Compound  Case  Functional  Remark  Result
P42/nmc-phase ZrO₂ whose cation sites are 6.25% Lu and whose O sites are 1.56% vacant, the vacancies compensating the dopant  clamped to the polar phase's (001) plane at -2% biaxial strain, in its own lowest orientation, one quasi-random Zr30Lu2O63 cell  DFT (PBEsol)  the same calculation in r2SCAN+rVV10 missed its lab check  average clamped static dielectric constant 37.2; static permittivity normal to the film at fixed strain, with its fourfold axis in the film's plane 47.1; smallest principal component of the clamped static dielectric tensor 21.9; second-largest principal static permittivity at constant strain 41.6; highest principal component of the static clamped-strain permittivity 48.1
monoclinic Hf₀.₅Zr₀.₅O₂ (P21/c) alloyed with C at 6.25% of the metal sites  stress-free, one quasi-random Hf15Zr15C2O64 cell  DFT (r2SCAN)  -  average clamped static dielectric constant 17.7; smallest principal component of the clamped static dielectric tensor 15.5; second-largest principal static permittivity at constant strain 18.4; highest principal component of the static clamped-strain permittivity 19.1
P21/c ZrO₂ with 3.12% of the cations replaced by Mg, charge-balanced by O vacancies at 1.56% site concentration  clamped to the polar phase's (111) plane at +3% biaxial strain, in its own lowest orientation, one quasi-random Zr31MgO63 cell  DFT (LDA)  not checked against measurements  average clamped static dielectric constant 20.6; clamped static out-of-plane κ for a long axis about 55° and a 2-fold axis about 55° to the film normal, the normal lying in the obtuse angle 20.4; orientationally averaged ε∞ 5.34; smallest principal component of the clamped static dielectric tensor 17.3; second-largest principal static permittivity at constant strain 21.5; highest principal component of the static clamped-strain permittivity 22.9
monoclinic (P21/c) HfO2 with Sn on 37.5% of the cation sites  stress-free, one quasi-random Hf20Sn12O64 cell  DFT (PBEsol)  the monoclinic phase is strongly distorted  average clamped static dielectric constant 20.2; smallest principal component of the clamped static dielectric tensor 14.8; second-largest principal static permittivity at constant strain 19.7; highest principal component of the static clamped-strain permittivity 26.0
gallium- and antimony-doped TiO₂ anatase (2 Ga and 2 Sb in place of titanium in 8 formula units)  lowest arrangement found, stress-free, space group P2, the ideal anatase cell's axes a ≤ b, single domain at 0 K and fixed strain  DFT (PBEsol)  the same calculation in r2SCAN+rVV10 missed its lab check  Tr(ε_static)/3 20.6; total (electronic + ionic) dielectric constant along a 21.8; total (electronic + ionic) dielectric constant along b 21.8; total (ionic + electronic) dielectric constant in the c direction 18.2
TiO₂/GeO₂ superlattice (rutile phase, (101) stacking)  2 and 1 cation planes in turn, stress-free, space group P21/c, the ideal rutile cell's axes, single domain at 0 K and fixed strain  DFT (PBEsol)  the same calculation in r2SCAN+rVV10 missed its lab check; undoped rutile TiO2 comes out much too soft  Tr(ε_static)/3 39.9; out-of-plane static relative permittivity 37.6; total (electronic + ionic) dielectric constant along a 34.9; total (electronic + ionic) dielectric constant along b 47.3; total (ionic + electronic) dielectric constant in the c direction 37.5
TiO₂/GeO₂ superlattice (rutile phase, (110) stacking)  1 and 3 cation planes in turn, stress-free, space group Pmm2, the ideal rutile cell's axes a ≤ b, single domain at 0 K and fixed strain  DFT (PBEsol)  the same calculation in r2SCAN+rVV10 missed its lab check; functionals disagree on whether it's polar; the cell is polar, so this may be a frozen ferroelectric's response; undoped rutile TiO2 comes out much too soft  Tr(ε_static)/3 34.3; out-of-plane static relative permittivity 20.8; total (electronic + ionic) dielectric constant along a 25.0; total (electronic + ionic) dielectric constant along b 25.0; total (ionic + electronic) dielectric constant in the c direction 53.0
Hf₀.₅Zr₀.₅O₂:Y (Pca2₁, 6.25% cation-site substitution, 1.56% of O sites vacant for charge balance)  (111) film at +3% biaxial strain, one quasi-random Hf15Zr15Y2O63 cell  DFT (PBEsol)  not checked against measurements  average clamped static dielectric constant 32.0; out-of-plane static relative permittivity of the film, strain-clamped 30.5; orientationally averaged ε∞ 5.21; clamped static relative permittivity along a (long axis) 23.0; clamped static relative permittivity along b 33.0; polar-axis (c) static dielectric constant, strain-clamped 40.1
polar orthorhombic (Pca21) Hf0.5Zr0.5O2 with Gd on 6.25% of the cation sites and compensating vacancies on 1.56% of the O sites  (111) film at +2% biaxial strain, one quasi-random Hf15Zr15Gd2O63 cell  DFT (r2SCAN)  not checked against measurements  average clamped static dielectric constant 27.7; out-of-plane static relative permittivity of the film, strain-clamped 26.0; orientationally averaged ε∞ 4.80; clamped static relative permittivity along a (long axis) 21.8; clamped static relative permittivity along b 29.0; polar-axis (c) static dielectric constant, strain-clamped 32.2
tetragonal polymorph of HfO₂ (P42/nmc) with 6.25% of its cation sites taken by Al and 6.25% by Nb  clamped to the polar phase's (001) plane at +2% biaxial strain, in its own lowest orientation, one quasi-random Hf28Al2Nb2O64 cell  DFT (PBEsol)  the same calculation in r2SCAN+rVV10 missed its lab check; the tetragonal cell is distorted, and is tetragonal only on average  average clamped static dielectric constant 23.5; static permittivity normal to the film at fixed strain, with its fourfold axis in the film's plane 26.7; smallest principal component of the clamped static dielectric tensor 17.4; second-largest principal static permittivity at constant strain 24.0; highest principal component of the static clamped-strain permittivity 29.2
P21/c ZrO₂ with 6.25% of the cations replaced by La, charge-balanced by O vacancies at 1.56% site concentration  clamped to the polar phase's (111) plane at +1% biaxial strain, in its own lowest orientation, one quasi-random Zr30La2O63 cell  DFT (PBEsol)  not checked against measurements  average clamped static dielectric constant 22.8; clamped static out-of-plane κ for a long axis about 55° and a 2-fold axis about 55° to the film normal, the normal lying in the obtuse angle 23.8; orientationally averaged ε∞ 5.47; smallest principal component of the clamped static dielectric tensor 20.2; second-largest principal static permittivity at constant strain 23.4; highest principal component of the static clamped-strain permittivity 24.9
polar orthorhombic ZrO₂ (space group 29) with a cation-site Ti fraction of 6.25%  (001) film at 0% biaxial strain, one quasi-random Zr30Ti2O64 cell  r2SCAN+rVV10  not checked against measurements  average clamped static dielectric constant 27.8; out-of-plane static relative permittivity of the film, strain-clamped 30.6; orientationally averaged ε∞ 5.17; clamped static relative permittivity along a (long axis) 22.8; clamped static relative permittivity along b 30.0; polar-axis (c) static dielectric constant, strain-clamped 30.6
polar orthorhombic (Pca21) ZrO2 with Sc on 18.8% of the cation sites and compensating vacancies on 4.69% of the O sites  stress-free, one quasi-random Zr26Sc6O61 cell  DFT (PBEsol)  a more distorted form of the stress-free polar phase is lower  average clamped static dielectric constant 29.3; clamped static relative permittivity along a (long axis) 23.1; clamped static relative permittivity along b 28.5; polar-axis (c) static dielectric constant, strain-clamped 36.2
Hf₀.₅Zr₀.₅O₂:Ga,Nb (12.5 and 12.5 cat%, respectively) in the monoclinic P21/c phase  stress-free, one quasi-random Hf12Zr12Ga4Nb4O64 cell  DFT (LDA)  -  average clamped static dielectric constant 20.4; smallest principal component of the clamped static dielectric tensor 16.9; second-largest principal static permittivity at constant strain 21.2; highest principal component of the static clamped-strain permittivity 23.0
perovskite CaHfO3  (110) film at 0% biaxial strain, space group P-1, pseudocubic axes a ≤ b, single domain at 0 K and fixed strain  DFT (PBEsol)  not checked against measurements  Tr(ε_static)/3 32.5; out-of-plane ε(0) 36.9; total (electronic + ionic) dielectric constant along a 45.6; total (electronic + ionic) dielectric constant along b 26.2; total (ionic + electronic) dielectric constant in the c direction 25.9
P42/nmc-phase HfO₂ whose cation sites are 6.25% Y and whose O sites are 1.56% vacant, the vacancies compensating the dopant  stress-free, one quasi-random Hf30Y2O63 cell  DFT (PBEsol)  the same calculation in r2SCAN+rVV10 missed its lab check; linear only in small fields; functionals disagree widely  average clamped static dielectric constant 59.4; smallest principal component of the clamped static dielectric tensor 21.4; second-largest principal static permittivity at constant strain 77.0; highest principal component of the static clamped-strain permittivity 79.6